Mg6ZnSe3Te4 (R3m) | AM05 | CBM effective mass: 0.17 m_e